Computed values

According to HSE, Ga2Al3N5 [Imm2] has a distance from aluminum to the furthest atom in its first coordination sphere of 1.895 angstrom.